- PaN in Fm-3m, (111) surface, ending in Pa over N and, on the other side, ending in N over Pa: r²SCAN surface energy γ̄ (mean of top and bottom surfaces) 2.23 J m⁻², average tensile surface stress (τ$_{11}$ + τ$_{22}$)/2 -0.7 N/m
- (110) tetragonal Mo$_{5}$B$_{2}$P surface in I4/mcm, half a plane of Mo termination above Mo$_{2}$P$_{2}$ and, on the other side, half a plane of Mo termination above B: r²SCAN surface energy γ̄ (mean of top and bottom surfaces) 2.86 J m⁻², average tensile surface stress (τ$_{11}$ + τ$_{22}$)/2 3.4 N/m
- Mn2CoSn in Imm2, (011) surface, ending in half a plane of Mn over Mn and Co and, on the other side, ending in half a plane of Mn over Sn: r²SCAN surface energy γ̄ (mean of top and bottom surfaces) 1.37 J m⁻², average tensile surface stress (τ$_{11}$ + τ$_{22}$)/2 2.6 N/m
- (101) orthorhombic lanthanum nickel silicide La$_{3}$NiSi$_{3}$ surface in Imm2, Si termination above La, Si, La and Ni and, on the other side, La termination above Si and Ni: r²SCAN surface energy γ̄ (mean of top and bottom surfaces) 1.16 J m⁻², average tensile surface stress (τ$_{11}$ + τ$_{22}$)/2 0.9 N/m